Calculated properties

1. Ta2VB2 (P4/mbm): DFT-r2SCAN Drude plasma energy ħΩ_p 4.26 eV, rms Fermi velocity ⟨v_F²⟩^(1/2) 5.24 ×10⁵ m/s, ρλ 15.2 ×10⁻¹⁶ Ω m², plasma frequency along the direction where it is lowest 4.03 eV, largest principal plasma frequency 4.69 eV, product of bulk resistivity and mean free path (ρ_0λ) along the optimal axis 12.9 ×10⁻¹⁶ Ω m²